Simulation summary

formula  space group  system  theory  result
Ni₃Cu₅  P2/m, no. 10  +1.5% biaxial strain in the (010) plane, other dimensions held  SevenNet-0 (machine-learned potential)  strain energy E_s 5.147 meV atom⁻¹; direction-averaged in-plane stress σ_ip (positive for tension) 4.659 GPa
MgTlGe  P6₃mc, no. 186  -  PBEsol  DOS within ~0.2 eV of E_F 0.438 states/eV per atom